Computed values

Within RPBE, manganese substituting for aluminum at the Σ7 (321)[1̄11] symmetric tilt grain boundary in CsCl-type NiAl (one solute atom per 0.92 nm²) (remark: not checked against measurements) is found to have a segregation energy from a substitutional site in bulk NiAl (negative if bound) (most stable site) of -0.15 eV.
Within r²SCAN, interfacial Cu replacing Ni in the CSL-matched NiAl(110)/AlN(0001̄) interface with N-terminated wurtzite AlN (substituting on the most open Ni site, one solute atom per 0.93 nm², matched at 8:11 surface cells, rotated by 12.4°, AlN strained by 3.7% and -2.7%) (remark: not checked against measurements; an idealized interface, with no sites tried inside the AlN) is found to have a segregation energy from a substitutional site in bulk NiAl (negative if bound) of -0.56 eV.
Within r²SCAN, Ta-for-Al substitution at the coincidence-site-lattice interface of NiAl(110) with O-terminated α-quartz SiO₂(0001) (one solute atom per 1.74 nm², matched at 15:8 surface cells, rotated by 30°, SiO2 strained by 2.9% and 0.8%) (remark: not checked against measurements; an idealized interface, with no sites tried inside the SiO2; the partner has distorted) is found to have a segregation energy from a substitutional site in bulk NiAl (negative if bound) (most stable site) of -1.02 eV.
Ru substituting for Al at the NiAl(110)/Ta-terminated WC-type TaN(0001) coincidence interface (substituting on the most open Al site, one solute atom per 1.51 nm², matched at 13:20 surface cells, rotated by 16.1°, TaN strained by 1.5% and -0.6%) was studied in r²SCAN (remark: not checked against measurements; an idealized interface, with no sites tried inside the TaN), where its segregation energy from a substitutional site in bulk NiAl (negative if bound) equals -1.27 eV.